DFT results

Crystal & Case & Method & Smallest bond length d(Pt–Pt) [Å] & Longest Pt–Pt bond length [Å] \\
\hline
Pt(111) (clean surface) & surface Pt atom (bonded to 9 Pt; level with the surface's top heavy atom; one of 16 alike) & r2SCAN+rVV10 & 2.77 & 2.79 \\